Calculated properties

At the HSE06 on r2SCAN geometries level, an O atom (bonded to 3 In and 1 Ga; 3.15 Å from the defect) at an O vacancy holding one H (charge +1; as H on metal; the missing O was bonded to 2 In and 1 Zn; nearest metals In at 2.1 Å, In at 2.1 Å, Zn at 2.7 Å, Zn at 3.6 Å and Zn at 3.6 Å) in a-InGaZnO<sub>4</sub> at a low density of 5.53 g/cm³ (remark: such values missed their lab check; a learned potential made the glass) shows a C_Q(¹⁷O) of -2.46 MHz.

According to r2SCAN, Ti on Hf's site in a stack of amorphous HfO2 and amorphous SiO2 between TiN(001) electrodes with 1.7 more O per nm² (2.1 Å from the electrode's outer plane at interface 1 (with the amorphous HfO2), at a site bonded to 1 N + 6 O, 8.6×10¹³ per cm²) (remark: one site in one model) has a Bader charge transfer from defect to electrode, in electrons gained by the electrode of -0.20, a length of the shortest bond formed by the Ti atom, with O of 1.92 Å and a Q<sub>Bader</sub>(Ti) of 2.14 e.

At the PBEsol level, rutile TiO2 with 1 Sn for Ti in 8 formula units ((001) film at +2% biaxial strain, space group P1, the ideal rutile cell's axes a ≤ b) (remark: the same calculation in r2SCAN+rVV10 missed its lab check; functionals disagree on whether it's polar; the cell is polar, so this may be a frozen ferroelectric's response; r2SCAN+rVV10 missed a lab check of how strain shifts anatase's soft mode; undoped rutile TiO2 comes out much too soft) shows an a-axis soft-mode frequency of 54 1/cm, a soft-mode frequency (E ∥ b) of 54 1/cm, a frequency of the soft mode polarized along c of 88 1/cm, a relative contribution of the soft mode to the lattice dielectric constant along a of 0.33, a ratio of the soft-mode dielectric strength to the ionic permittivity along b of 0.30 and a soft-mode share of the c-axis lattice permittivity of 0.41.

At the r2SCAN ΔSCF level, a W atom (bonded to 4 O at 1.95 to 2.09 Å and 3 W at 2.67 to 3.29 Å; bonded to the added O; in the electrode's outer plane that the polarization points away from) at interstitial O (in the electrode's outer plane that the polarization points away from) in a stack of W(001)/o-Hf<sub>0.5</sub>Zr<sub>0.5</sub>O<sub>2</sub>/W(001) heterostructure with excess O at an areal density of 6.0 nm⁻² (remark: atoms' shifts narrowly missed their lab check; one small model of the interface; the stack has a lower, rebuilt form) shows a W 4f binding energy shift with respect to the same atom without the defect of 0.80 eV.

According to r2SCAN on r2SCAN+rVV10 geometries, one NO molecule in compacted SiO<sub>2</sub> glass (deepest energy well in a single cell, centered 2.51 Å from the closest atom of the undisturbed matrix, with a closest contact of 2.57 Å between N and O) (remark: not checked against measurements; the glass is a bond-switching model; the search can miss sites where the gas takes an electron or reacts) has an E<sub>sol</sub> (vs. free gas, < 0 if bound) of 0.32 eV.

According to r2SCAN-D4//ωB97X-D3(BJ), ion-pair production in the gas phase (e + SiHFClI → SiFClI⁺ + H⁻ + e) (remark: not checked against measurements) has a thermochemical threshold at 0 K of 10.90 eV.

According to scalar-relativistic r2SCAN, an isolated neutral Zr–Hg atom pair (lowest state found, V(r)/(Z_1Z_2e²/4πε_0r)) (remark: not checked against measurements; r2SCAN's free Zr atom has a configuration that isn't the lowest in CCSD(T)) has a Coulomb screening factor for atoms 1.8 Å apart of 0.000409, a Coulomb screening factor for atoms 2 Å apart of 0.000195, a Coulomb screening factor for atoms 2.2 Å apart of 7.67e-05, a Coulomb screening factor for atoms 2.4 Å apart of 1.38e-05, a Coulomb screening factor for atoms 2.6 Å apart of -1.73e-05 and a Coulomb screening factor for atoms 2.8 Å apart of -3.01e-05.

According to r2SCAN+rVV10, the reaction C4H12NSi* + H2O → C4H13NOSi + H* at a full inhibitor layer of bis(dimethylamino)dimethylsilane (bound by SiMe2(NMe2)2 + H* → SiC4H12N* + C2H7N; 2.3 per nm²) on hydroxylated monoclinic ZrO2(-111), with 4.5 bridging OH per nm² (1.33 nm² cell) (remark: this method missed its lab check on layers' densities and losses) has a reaction energy from the separated reactants to the adsorbed products of -0.07 eV, a ΔE, separated reactants → separated products of 1.19 eV, a reaction energy including product desorption, relative to the separated reactants, with the surface annealed of 1.03 eV and a gaseous product desorption energy of 1.26 eV.

According to RPBE on r2SCAN geometries, Hf on W's site at the coherent twin boundary on (112) in W [Im-3m] (remark: not checked against measurements) has a segregation energy at the site closest to the fault plane (negative = bound) of -0.075 eV.

According to scalar-relativistic r2SCAN, an isolated neutral He–Cu atom pair (lowest state found, V(r)/(Z_1Z_2e²/4πε_0r)) (remark: not checked against measurements) has a Coulomb screening factor for atoms 2 Å apart of 0.000582, a Coulomb screening factor for atoms 2.2 Å apart of 0.000430, a Coulomb screening factor for atoms 2.4 Å apart of 0.000311, a Coulomb screening factor for atoms 2.6 Å apart of 0.000219 and a Coulomb screening factor for atoms 2.8 Å apart of 0.000152.

At the scalar-relativistic r2SCAN level, an isolated neutral N–Ar atom pair (lowest state found, V(r)/(Z_1Z_2e²/4πε_0r)) (remark: not checked against measurements) shows a Coulomb screening factor for atoms 0.35 Å apart of 0.166, a Coulomb screening factor for atoms 0.4 Å apart of 0.137, a Coulomb screening factor for atoms 0.45 Å apart of 0.115, a Coulomb screening factor for atoms 0.5 Å apart of 0.0984, a Coulomb screening factor for atoms 0.6 Å apart of 0.0727 and a Coulomb screening factor for atoms 0.7 Å apart of 0.0500.

At the RPBE//rev-vdW-DF2 level, the reaction RuH2(PF3)4(g) + 2 O2(g) → Ru(s) + 4 POF3(g) + H2(g) (remark: this method missed its lab check, putting depositions too far uphill) shows an electronic energy of reaction of -8.63 eV, a reaction Gibbs energy at 200 °C with all gaseous species at partial pressures of 1 bar of -9.74 eV, a reaction Gibbs energy at 300 °C with all gaseous species at partial pressures of 1 bar of -9.96 eV and a reaction Gibbs energy at 400 °C with all gaseous species at partial pressures of 1 bar of -10.17 eV.

According to PBE0-D3(BJ)/SMD//B3LYP-D4, the reaction HF + In(OH)<sub>2</sub>(OInF<sub>2</sub>(H<sub>2</sub>O))(H<sub>2</sub>O) → InF<sub>3</sub>(H<sub>2</sub>O) + In(OH)<sub>3</sub>(H<sub>2</sub>O) in water (1 mol dm⁻³ in pure water, undissociated forms, no explicit solvent) (remark: checked against only a few measurements; the continuum hydrates HF too weakly) has a ΔG<sub>rxn</sub> at 25 °C of 13.2 kJ/mol.

According to ωB97X-D3(BJ), gaseous PH2(OiPr) (name: isopropoxyphosphine) has a center-to-ligand P-H separation of 1.431 Å, a distance between P and O of 1.631 Å, a ∠H–P–H of 92 deg, a smallest angle between P–H and P–O bonds at the same P atom of 100 deg and a θ<sub>max</sub>(H–P–O) of 102 deg.

At the LAK on r2SCAN geometries level, an In atom (bonded to 6 O; 2.59 Å from the defect) at interstitial H (charge +1; as a hydroxyl; nearest metals In at 2.6 Å, Zn at 2.6 Å, In at 2.7 Å, In at 2.9 Å and In at 3.0 Å) in amorphous InZnO_x (In/Zn = 1/1) (remark: such values missed their lab check, which had only other elements; a learned potential made the glass; includes a lasting rearrangement of the glass) shows a C_Q (e²qQ/h) of ¹¹⁵In of -200 MHz.

At the RPBE//rev-vdW-DF2 level, adsorbed TiBr<sub>4</sub> + adsorbed H → adsorbed TiBr<sub>3</sub> + adsorbed HBr on Al-terminated Al<sub>3</sub>Ti(110) (remark: this method puts whole depositions too far uphill; the program warned about an electronic state) shows a ΔE<sub>rxn</sub> (species adsorbed separately) of 1.22 eV.

According to r2SCAN, interstitial H paired with interstitial N in Cu [Fm-3m, No. 225] (108-atom host supercell) (remark: not checked against measurements) has a binding energy (most stable structure identified, positive for attraction and negative for repulsion) of 0.005 eV.

According to ωB97M-V//ωB97X-D3(BJ), gaseous CF3CH=CHCF3 (name: (E)-1,1,1,4,4,4-hexafluoro-2-butene) has a first vertical ionization energy of 11.90 eV, an adiabatic ionization energy (AIE) of 11.42 eV and an adiabatic electron affinity E<sub>ea</sub> of 0.51 eV.

At the ωB97M-V/SMD//B3LYP-D4 level, the aqueous-phase reaction of OH⁻ with Si(SiH<sub>3</sub>)<sub>3</sub>-SiH<sub>3</sub> (Si cluster model) that breaks the Si-Si bond (3 additional explicit H₂O, etchant at 1 mol L⁻¹, alternative pathway (associative) rather than the lowest found) (remark: this method missed its lab check) shows a ΔG‡(25 °C, largest rise from reactants or any earlier minimum) of 70.4 kJ/mol.

At the HSE06 on r2SCAN geometries level, an O atom (bonded to 2 Ga and 1 Zn; 3.29 Å from the defect) at interstitial H (charge -1; as a hydroxyl; nearest metals Zn at 2.6 Å, Ga at 2.6 Å, In at 2.8 Å, Ga at 2.9 Å and Zn at 3.3 Å) in amorphous In-Ga-Zn oxide (In:Ga:Zn = 3:2:1) (remark: such values missed their lab check; a learned potential made the glass; metals trap two of the electrons, and in HSE06 such forms are almost never as stable as charge +1; includes a lasting rearrangement of the glass) shows a C_Q(¹⁷O) of -4.45 MHz.

At the RPBE//rev-vdW-DF2 level, the reaction Ta((CH3)3CN)N* → TaN* + (CH3)3CN* on N-terminated ε-TaN(10-11) (remark: no saddle, and the path may rise further) shows an activation energy along the proposed path, from the adsorbed reactant of 1.54 eV.

According to r2SCAN+rVV10, a C atom (in CH3Zn; bonded to 3 H and Zn) of reacted ZnMe2 (split into CH3Zn (on Si) and CH3 (on Si)) on bare Si(100), with buckled dimers (p(2×2)) (coverage 0.85 per nm²) (remark: other products may be lower) has a carbon–hydrogen bond length of 1.09 Å, a carbon–zinc bond length of 1.92 Å and a vertical offset Δz from the highest non-H atom of the pre-adsorption surface of 3.6 Å.

According to r2SCAN, a F interstitial defect in RhAl [Pm-3m, No. 221] has a relaxation volume in a 216-site supercell of 15.0 Å^3, a distance from the point-defect atom to the closest aluminum atom of 1.77 Å and a net atomic charge of the F defect atom from Bader analysis of -1.02 e.

According to RPBE//rev-vdW-DF2, C2* → 2 C* on the Si-terminated TaSi<sub>2</sub>(10-12) surface (remark: not checked against measurements; the surface itself rearranges) has a ΔE<sub>rxn</sub> (species adsorbed separately) of 0.61 eV.